Computed values

At the r2SCAN level, an isolated As solute atom in CuPdZrSi₂ (I-4m2) (remark: it replaces Si; with a chemical potential of -0.35 eV for the replaced atom) shows an enthalpy of solution from the pure element of 0.28 eV.

At the r2SCAN level, the (001) surface of ScGe3 (Cmcm) (ending in ScGe3 over ScGe3) shows an azimuthally averaged tensile surface stress of 1.2 N/m.

At the r2SCAN+rVV10 level, the (100) AlSb surface (top layer half a layer of Al, then Sb) shows an energy of the lowest unoccupied surface state below the CBM of 0.59 eV and an azimuthally averaged tensile surface stress of 0.3 N/m.

According to r2SCAN+rVV10, the (11-20) CdSe surface (P6₃mc) (top layer CdSe, then CdSe, from the bulk band edges) has an E_vac − E_VBM of 6.00 eV. In the lab, CdSe (phase not stated) shows an ionisation energy of 6.62 eV (photothreshold).